{"formula": "monoclinic ScAgBaSe₃", "sg": "P2₁/m", "case": "Mg_Sc defect", "xc": "r2SCAN+rVV10 with HSE06 band edges", "transition level above valence band (0/-1) [eV]": 0.03, "transition level below conduction band (0/-1) [eV]": 1.39}
{"formula": "orthorhombic Hg₂MgS₃", "sg": "Imm2", "case": "V_Mg defect", "xc": "HSE", "transition level above valence band (+4/+2) [eV]": 0.62, "transition level below conduction band (+4/+2) [eV]": 0.92, "transition level above valence band (+2/0) [eV]": 0.93, "transition level below conduction band (+2/0) [eV]": 0.61, "transition level above valence band (0/-2) [eV]": 0.97, "transition level below conduction band (0/-2) [eV]": 0.57}
{"formula": "monoclinic ZrHfO₄", "sg": "Pc", "case": "(F_O–Ti_Hf) defect complex, ordered alloy", "xc": "r²SCAN", "transition level above valence band (+2/+1) [eV]": -0.10, "transition level above valence band (+1/0) [eV]": 2.98, "transition level above valence band (0/-1) [eV]": 3.99}
{"formula": "Ba2YAlSe5", "sg": "P-1", "case": "Ba on Y's site", "xc": "HSE", "transition level above valence band (+1/-1) [eV]": 0.64, "transition level below conduction band (+1/-1) [eV]": 1.89}
{"formula": "hexagonal AgBaSb", "sg": "P6₃/mmc", "case": "Sbᵢ defect", "xc": "HSE", "remark": "further charges may be stable", "transition level above valence band (0/-1) [eV]": 0.00, "transition level below conduction band (0/-1) [eV]": 0.51}
{"formula": "hexagonal MoS₂", "sg": "P6₃/mmc", "case": "Ta_Mo defect", "xc": "HSE", "remark": "The perfect crystal gains by a distortion that a defect or a carrier set off in another calculation, so it is probably unstable at 0 K, and these numbers are for the undistorted form", "transition level above valence band (0/-1) [eV]": 0.44, "transition level below conduction band (0/-1) [eV]": 1.30}
{"formula": "monoclinic V₂CaO₆", "sg": "C2/m", "case": "Li_Ca defect", "xc": "r2SCAN with HSE06 band edges", "remark": "further charges may be stable", "transition level above valence band (0/-1) [eV]": 1.06, "transition level below conduction band (0/-1) [eV]": 3.45}
{"formula": "monoclinic V₂Te₂O₉", "sg": "P2₁/c", "case": "Oᵢ defect", "xc": "HSE", "transition level above valence band (0/-2) [eV]": 2.62, "transition level below conduction band (0/-2) [eV]": 0.61}
{"formula": "Sr2O(CN2)", "sg": "R-3m", "case": "Si on N's site", "xc": "HSE", "transition level above valence band (0/-1) [eV]": 2.37, "transition level below conduction band (0/-1) [eV]": 2.54}
{"formula": "CsSi(P2O7)F", "sg": "P21", "case": "Ba on Cs's site", "xc": "HSE", "transition level above valence band (+1/-1) [eV]": 5.19, "transition level below conduction band (+1/-1) [eV]": 2.08, "transition level above valence band (-1/-3) [eV]": 5.94, "transition level below conduction band (-1/-3) [eV]": 1.33}
{"formula": "rhombohedral CdHgTeSe", "sg": "R3m", "case": "Li_Cd defect", "xc": "HSE", "transition level above valence band (0/-1) [eV]": 0.03, "transition level below conduction band (0/-1) [eV]": 0.38}
{"formula": "monoclinic Th₂NaK₃O₆", "sg": "C2/c", "case": "Th_Na defect", "xc": "DD-RSH-CAM", "remark": "further charges may be stable", "transition level above valence band (-1/-2) [eV]": 6.97, "transition level below conduction band (-1/-2) [eV]": 0.09}